First-principles data

fcc Mo
functional: GGA-PBEsol
density: 10.25 g/cm³
mean distance to the nearest neighbour: 2.802 Å
lattice constant a: 3.962 Å
mean distance from the Mo site to its 12 nearest neighbours: 2.802 Å
experiment: Mo (bcc, Im-3m): density = 10.2 g/cm³ (298 K)

BaVAsO6 [P-31c]
functional: HSE
density: 4.852 g/cm³
mean distance to the nearest neighbour: 1.930 Å
lattice constant a: 4.972 Å
lattice constant c: 11.48 Å